Simulation summary

[ωB97M-V/SMD//B3LYP-D4] the intermediate in the aqueous cleavage of the Si-Cl bond of Si(SiH3)3-Cl (a cluster model of silicon after a halogen's etch) by HF2⁻, 2 further explicit waters, etchant at 1 mol/L, associative path; at this point: adduct: Wiberg bond index of the Si–Cl bond to the leaving group = 0.25, IAO partial charge of the central Si = 0.47 e, IAO partial charge of the leaving chlorine atom = -0.71 e, Wiberg index of the Si–F bond just formed = 0.46